Simulation summary

With r2SCAN meta-GGA, we obtain for Mg$_2$GaSi (space group Amm2, #38) (under uniaxial strain of -0.75% in the [100] direction) a longest Ga–X distance (X = first-shell neighbor) of 2.921 angstrom and an average transverse strain of 0.136 %.